DFT results

According to r²SCAN, the (1 0 1) CaCoSb$_2$ surface (No. 129) (film thickness 7.8 Å) has a density of states within about 0.2 eV of the Fermi level of 0.538 states/eV per atom, a spin polarisation near the Fermi level of 15.97 % and a largest spin moment on one atom of 2.037 μB. According to rVV10, a sheet of Sc$_2$S$_2$BrI (No. 25) (layer count 2) (remark: doubtful) has an electron affinity of 4.53 eV. According to MACE-MPA-0 (machine-learned potential), TiNb$_2$Ni$_3$Cu$_3$Al$_3$ (No. 44) has a transverse speed of sound in a polycrystal of 2.832 km/s and an elastic Debye temperature of 397.2 K. At the optB88-vdW level, a sheet of α-ruthenium(III) iodide (No. 148) (layer count 5) shows a density of states within about 0.2 eV of the Fermi level of 1.372 states/eV per atom. According to mBEEF, Ga$_2$BP$_3$ (No. 8) has a hole mass (harmonic mean over directions) of 0.273 m_e. According to PET-OMat-S (machine-learned potential), Ti$_4$TaCo$_5$ (No. 123) has a formation energy of -0.35 eV/atom. According to mBEEF, a neutral O interstitial in Sr2MoAlO6 (Fm-3m) (40-atom cell, from the pure elements) (remark: doubtful: it includes the strain energy of another functional's geometry) has a formation energy of 1.46 eV. According to r²SCAN, the (11-20) surface of Cd3HgS2Te2 (P3m1) (10.9 Å film) has a surface energy of 0.18 J/m2. According to PBEsol, Nb substituting for Ta in a sheet of Ta2CS2 (1 in 14) has a density of states within about 0.4 eV of the Fermi level of 0.265 states/eV per atom. According to PBEsol, the (1 0 0) LaCo$_2$Ga$_5$ surface (No. 71) (film thickness 4.0 Å) has a work function of 3.90 eV. At the SevenNet-l3i5 (machine-learned potential) level, MoAlN$_2$ (No. 156) (remark: without LO-TO splitting) shows a highest zone-center phonon frequency of 732 cm-1. At the PET-OMat-S (machine-learned potential) level, GeSi5 (P21/m) shows a volume of 20.9 Å³/atom. At the LDA level, LaCr$_4$Al$_8$ (No. 12) shows a density of states within about 0.4 eV of the Fermi level of 0.844 states/eV per atom, a spin polarisation near the Fermi level of -3.53 % and a largest spin moment on one atom of 0.404 μB. According to HSE06, the V$_\text{Zr}^{0}$ defect in Hf$_3$ZrO$_8$ (No. 6) (48-atom supercell, referenced to the pure elements) (remark: doubtful: it includes the strain energy of another functional's geometry) has a formation energy of 17.02 eV. At the r²SCAN level, the V$_\text{Pt}^{0}$ defect in PtZn$_3$ (No. 221) (32 atoms/cell) shows a density of states within about 0.4 eV of the Fermi level of 0.293 states/eV per atom. According to PBEsol+DMFT, Hf$_2$Ti$_7$MnNb$_2$N$_{12}$ (No. 107) (dopant pair: middle) has a largest lasting moment of a d shell in the paramagnet of 4.339 μB and a largest instantaneous moment of a d shell of 4.426 μB. According to GW (G0W0@r2SCAN), Ba$_4$Sr$_3$MgSi$_4$ (No. 6) has a calculated band gap of 0.49 eV. According to LDA, the V$_\text{K}^{0}$ defect (6-fold site) in K$_4$CdBr$_6$ (No. 167) (44-atom supercell, referenced to the pure elements) (remark: doubtful: it includes the strain energy of another functional's geometry) has a formation energy of 4.96 eV. At the r²SCAN level, Ir substituting for Co in Co2ZrSi2 (I4/mmm) (25% Ir) shows a density of states within about 0.4 eV of the Fermi level of 0.469 states/eV per atom. According to vdW-DF2, the V$_\text{Au}^{0}$ defect in Nb$_5$Au$_2$ (No. 139) (35 atoms/cell) has a density of states within about 0.4 eV of the Fermi level of 0.954 states/eV per atom. According to PBEsol, the (110) surface of Mg3Tb (Fm-3m) (5.1 Å film) has a spin polarisation near the Fermi level of -68.77 % and a largest spin moment on one atom of 5.667 μB. According to HSE06, ZnAl$_2$SiAs$_4$ (No. 121) has a formation energy of -0.45 eV/atom. According to vdW-DF2, a (100) film of MnCo$_4$Ni$_4$ (roughly 11 angstroms thick, using the ordered phase's crystallographic axes) has a work function of 4.92 eV. According to r2SCAN+SOC, the (0 1 0) Ca$_5$LaN$_4$ surface (No. 12) (film thickness 7.2 Å) has a work function of 2.27 eV.